First-principles data

Formula & Symmetry & Case & Method & Strain energy [meV/atom] & Mean in-plane stress σ∥ (positive = tensile) [GPa] \\
\hline
HfSi₂Zr & P2₁/m, monoclinic & +1% biaxial strain in (001), no Poisson relaxation & CHGNet 0.3.0 (machine-learned potential) & 2.596 & 2.335 \\